Computed values

Calculations on Y2Ir3Si5 (space group Ibam) with r2SCAN yield a ⟨V_Bader⟩(Y) of 14.3 Å³, a ⟨V_Bader⟩(Ir) of 24.0 Å³ and a ⟨V_Bader⟩(Si) of 12.9 Å³.
With r2SCAN+rVV10, we obtain for Ca4PbBiF (space group Cmcm) a ⟨V_Bader⟩(Ca) of 15.6 Å³, a ⟨V_Bader⟩(Pb) of 58.3 Å³, a ⟨V_Bader⟩(Bi) of 56.5 Å³ and a ⟨V_Bader⟩(F) of 14.6 Å³.
With r2SCAN, we obtain for Ba2YbCu3O7 (space group Pmmm) a ⟨V_Bader⟩(Ba) of 21.7 Å³, a ⟨V_Bader⟩(Yb) of 11.8 Å³, a ⟨V_Bader⟩(Cu) of 10.3 Å³ and a ⟨V_Bader⟩(O) of 12.0 Å³.
With r2SCAN, we obtain for VMn2Ir (space group Fm-3m) a ⟨V_Bader⟩(V) of 11.0 Å³, a ⟨V_Bader⟩(Mn) of 11.3 Å³ and a ⟨V_Bader⟩(Ir) of 21.5 Å³.
With r2SCAN+rVV10, we obtain for SbP5O15 (space group P21/m) a ⟨V_Bader⟩(Sb) of 8.5 Å³, a ⟨V_Bader⟩(P) of 3.0 Å³ and a ⟨V_Bader⟩(O) of 16.0 Å³.
With r2SCAN, we obtain for ZrPt7 (space group I4/mmm) a ⟨V_Bader⟩(Zr) of 11.1 Å³ and a ⟨V_Bader⟩(Pt) of 16.5 Å³.
Calculations on LaAsO (space group P21/m) with r2SCAN yield a ⟨V_Bader⟩(La) of 20.0 Å³, a ⟨V_Bader⟩(As) of 28.4 Å³ and a ⟨V_Bader⟩(O) of 13.8 Å³.
With r2SCAN+rVV10, we obtain for Cs2Ce2CdS6 (space group C2/m) a ⟨V_Bader⟩(Cs) of 37.4 Å³, a ⟨V_Bader⟩(Ce) of 18.4 Å³, a ⟨V_Bader⟩(Cd) of 17.8 Å³ and a ⟨V_Bader⟩(S) of 32.6 Å³.
With r2SCAN+rVV10, we obtain for C13H14O3S (space group P-1) a ⟨V_Bader⟩(C) of 9.3 Å³, a ⟨V_Bader⟩(H) of 6.4 Å³, a ⟨V_Bader⟩(O) of 16.4 Å³ and a ⟨V_Bader⟩(S) of 26.5 Å³.
With r2SCAN, we obtain for SrPtAl (space group Pbcm) a ⟨V_Bader⟩(Sr) of 20.1 Å³, a ⟨V_Bader⟩(Pt) of 37.1 Å³ and a ⟨V_Bader⟩(Al) of 11.5 Å³.
With r2SCAN, we obtain for Mo2Si (space group I4/mcm) a ⟨V_Bader⟩(Mo) of 15.0 Å³ and a ⟨V_Bader⟩(Si) of 13.2 Å³.
With r2SCAN, we obtain for Ag2Zn2Al3 (space group P21/c) a ⟨V_Bader⟩(Ag) of 21.6 Å³, a ⟨V_Bader⟩(Zn) of 15.8 Å³ and a ⟨V_Bader⟩(Al) of 14.2 Å³.
Calculations on Ni2Cu3Zn4 (space group C2/m) with r2SCAN yield a ⟨V_Bader⟩(Ni) of 12.4 Å³, a ⟨V_Bader⟩(Cu) of 12.0 Å³ and a ⟨V_Bader⟩(Zn) of 11.7 Å³.
Calculations on Sr5As2P6 (space group C2/m) with r2SCAN+rVV10 yield a ⟨V_Bader⟩(Sr) of 19.8 Å³, a ⟨V_Bader⟩(As) of 35.9 Å³ and a ⟨V_Bader⟩(P) of 28.3 Å³.
Calculations on CaZrMn4Si4 (space group P4/mmm) with r2SCAN yield a ⟨V_Bader⟩(Ca) of 12.3 Å³, a ⟨V_Bader⟩(Zr) of 14.5 Å³, a ⟨V_Bader⟩(Mn) of 12.9 Å³ and a ⟨V_Bader⟩(Si) of 18.6 Å³.
Calculations on W2Mo (space group I4/mmm) with r2SCAN yield a ⟨V_Bader⟩(W) of 16.3 Å³ and a ⟨V_Bader⟩(Mo) of 14.9 Å³.
Calculations on Zr5Ru4Zn (space group P4/mmm) with r2SCAN yield a ⟨V_Bader⟩(Zr) of 13.7 Å³, a ⟨V_Bader⟩(Ru) of 21.9 Å³ and a ⟨V_Bader⟩(Zn) of 19.3 Å³.
With r2SCAN+rVV10, we obtain for C12H24N6O6S4 (space group P-1) a ⟨V_Bader⟩(C) of 9.2 Å³, a ⟨V_Bader⟩(H) of 4.4 Å³, a ⟨V_Bader⟩(O) of 16.7 Å³, a ⟨V_Bader⟩(N) of 17.0 Å³ and a ⟨V_Bader⟩(S) of 16.4 Å³.
Calculations on Rh2AuGe4 (space group R-3m) with r2SCAN yield a ⟨V_Bader⟩(Rh) of 17.6 Å³, a ⟨V_Bader⟩(Au) of 21.9 Å³ and a ⟨V_Bader⟩(Ge) of 15.9 Å³.
Calculations on WMo2Se6 (space group P3m1) with r2SCAN+rVV10 yield a ⟨V_Bader⟩(W) of 14.2 Å³, a ⟨V_Bader⟩(Mo) of 13.8 Å³ and a ⟨V_Bader⟩(Se) of 24.9 Å³.
With r2SCAN+rVV10, we obtain for Rb3KAg2Sb2 (space group Pm) a ⟨V_Bader⟩(Rb) of 31.0 Å³, a ⟨V_Bader⟩(K) of 25.0 Å³, a ⟨V_Bader⟩(Ag) of 34.1 Å³ and a ⟨V_Bader⟩(Sb) of 50.8 Å³.
With r2SCAN, we obtain for Zr3NbN3 (space group Cmcm) a ⟨V_Bader⟩(Zr) of 12.7 Å³, a ⟨V_Bader⟩(Nb) of 19.0 Å³ and a ⟨V_Bader⟩(N) of 12.0 Å³.
With r2SCAN+rVV10, we obtain for La5PdSe8 (space group I-4) a ⟨V_Bader⟩(La) of 21.3 Å³, a ⟨V_Bader⟩(Pd) of 21.0 Å³ and a ⟨V_Bader⟩(Se) of 29.6 Å³.
With r2SCAN+U, we obtain for MgNpO4 (space group Cmmm) a ⟨V_Bader⟩(Mg) of 4.9 Å³, a ⟨V_Bader⟩(Np) of 14.1 Å³ and a ⟨V_Bader⟩(O) of 13.8 Å³.